Simulation summary

| crystal | space group | method | E_f [eV atom⁻¹] | experimental value |
|---|---|---|---|---|
| monoclinic Hf1 N5 Sc1 Ti2 | Cm | DFT (PBEsol) | -1.71 | - |
| rhombohedral F1 Fe6 Li7 O12 | R-3 | r²SCAN+U | -2.03 | - |
| monoclinic O6 Te1 V2 | C2/c | r²SCAN+rVV10 | -2.13 | - |
| KPF6 | I4/m | r²SCAN0 | -3.10 | KPF6 (phase not stated): formation enthalpy -2350.6 kJ/mol |
| monoclinic K5 Ni1 O1 Te2 | P2_1 | DFT (r2SCAN) | -1.14 | - |
| tetragonal Cs2 In3 | I4/mmm | DFT (r2SCAN) | -0.31 | - |
| monoclinic In1 Lu3 Se6 | P2_1/m | r²SCAN+rVV10 | -1.69 | - |
| half-Heusler HoNiBi | - | DFT (PBE) | -0.68 | - |